BaZnAl2 in R-3m by PBEsol+D3(BJ) -> DOS within ~0.2 eV of EF 0.625 states/eV per atom, average vF 4.809 10⁵ m/s
monoclinic ZrGa2Al3 in No. 15 by LDA -> DOS within ~0.4 eV of EF 0.360 states/eV per atom
rhombohedral FePd3 in No. 166, (11-20) surface, film thickness 6.8 Å by PBEsol -> calculated electronic band gap 0.00 eV; vs expt.: bulk FePd3 (Pm-3m): band gap = 0 eV (a metal, no gap)
BaCuZn2 in R-3m, (11-20) surface, 6.4 Å film by HSE06 (remark: doubtful: it includes the strain energy of another functional's geometry) -> E_surf 0.68 J/m2
orthorhombic CdHgAsBr in No. 51, two-dimensional structure, 2-layer by PET-MAD-S 1.6+D3(BJ) (machine-learned potential) -> cleaving energy 0.38 J/m2
tetragonal Hf2Ni2GaBi in No. 122, (100) surface, film thickness 8.5 Å by optB86b-vdW (remark: doubtful: it includes the strain energy of another functional's geometry) -> E_surf 1.91 J/m2
monoclinic Hf4NbC2N3 in No. 8, (010) surface, film thickness 9.0 Å by HSE12s (remark: doubtful: it includes the strain energy of another functional's geometry) -> E_surf 1.71 J/m2
orthorhombic Ti2C in No. 62, (100) surface, film thickness 5.0 Å by PBEsol+DMFT -> largest local d moment surviving at long times in the paramagnet 0.207 μB, largest instantaneous d-shell magnetic moment 1.608 μB
Hf2TaNb3C6 in P-3m1, neutral C vacancy (next to 6 Nb), 48-atom cell, from the pure elements by PET-OMAD-S (machine-learned potential) -> E_f 0.12 eV
triclinic LaNiCu11 in No. 2, neutral copper monovacancy (next to 12 Cu, 1 La and 1 Ni), 26-atom host supercell, chemical potentials taken from the elemental phases by PET-OMat-S (machine-learned potential) -> E_f 0.86 eV
tetragonal ScFeAl5 in No. 123, neutral aluminum monovacancy (11-fold site), 28-atom host supercell, chemical potentials taken from the elemental phases by PBEsol -> E_f 2.56 eV
cubic MgLaCuZn in No. 216 by MS-PBEl (remark: doubtful: it includes the strain energy of another functional's geometry) -> ΔHf -0.24 eV per atom
trigonal La3Pd2CuIn3 in No. 157, neutral antisite palladium on the indium sublattice, 27-atom host supercell, chemical potentials taken from the elemental phases by PBEsol -> E_f 0.20 eV
orthorhombic Ga2PSb in No. 26 by PBEsol -> elastic-constant Debye temperature TD 319.2 K
Pb2SnS2Te in P-3m1, neutral Sn-on-Pb antisite, 24-atom cell by HSE06 -> average outward movement of the atoms coordinating the defect site -0.104 angstrom, greatest distance moved by any host atom 0.251 angstrom
monoclinic HfZr3Ni6 in No. 8 by PET-OMat-S (machine-learned potential) -> ΔHf -0.41 eV per atom
hexagonal LaIr3Pt2 in No. 191, potassium at the lanthanum position, on 1 of 6 sublattice sites by PET-OMAD-S (machine-learned potential) -> energy of substitution 3.80 eV
orthorhombic TaNb2W4Mo in No. 47, neutral tantalum monovacancy, 32-atom host supercell, chemical potentials taken from the elemental phases by PBEsol -> E_f 3.88 eV
tetragonal WSi2C3 in No. 119, (100) surface, film thickness 9.3 Å by rMS-RPBEl (remark: doubtful: it includes the strain energy of another functional's geometry) -> E_surf 1.61 J/m2
monoclinic Ta4Nb4AsP7 in No. 8, zirconium at the tantalum position (site 2 of 4), on 1 of 8 sublattice sites by HSE06 -> DOS within ~0.4 eV of EF 0.186 states/eV per atom
orthorhombic YIn2N3 in No. 71 by HSE06 -> calculated electronic band gap 1.32 eV
trigonal RbPtO6I in No. 149, (11-20) surface, film thickness 10.4 Å by r2SCAN+D3(BJ) -> E_vac − E_CBM 5.22 eV
WC-type NbN, cadmium at the niobium position, on 1 of 18 sublattice sites by r2SCAN -> unit cell dimension a 2.969 angstrom, c 2.872 angstrom, mean dopant–neighbour distance over the 6 closest atoms 2.376 angstrom, relative change in volume per atom 0.902 %
tetragonal Sc4CSeS2 in No. 139 by PBEsol -> V/N 16.7 A^3/atom
orthorhombic Ru5CuAl6 in No. 71, neutral interstitial oxygen atom, periodic cell with 24 atoms by PBEsol+DMFT -> largest local d moment surviving at long times in the paramagnet 0.134 μB, largest instantaneous d-shell magnetic moment 1.429 μB
monoclinic LaCrOSe2 in No. 12, (010) surface, film thickness 7.7 Å by PBEsol -> calculated electronic band gap 0.00 eV
monoclinic MgAuBiTe3 in No. 11, (100) surface, film thickness 8.4 Å by PBEsol -> VBM depth below vacuum 4.04 eV
RhGaSe3 in P21/m, sheet, 3 layers by TASK -> E_vac − E_CBM 4.50 eV
hexagonal La2PdAgGe2 in No. 187, (11-20) surface, film thickness 6.6 Å by HSE06 (remark: doubtful: it includes the strain energy of another functional's geometry) -> E_surf 1.22 J/m2
orthorhombic LiBeSb in No. 36 by PBEsol -> calculated largest energy gap near the Fermi level 0.795 eV, calculated energy gap between occupied and unoccupied states 0.795 eV
tetragonal Sr2FeAlO6 in No. 123, germanium at the aluminum position, on 1 of 4 sublattice sites by HSE06 (remark: doubtful: it includes the strain energy of another functional's geometry) -> energy of substitution 1.49 eV
W, substitutional yttrium, on 1 of 32 sublattice sites by PBEsol -> DOS within ~0.4 eV of EF 0.443 states/eV per atom